formula	space group	system	functional	energy given off on taking up CO [eV per molecule]	mass that the first step takes up as CO [%]
MgSb2O6	P42/mnm	species: CO	r2SCAN	1.78	7.7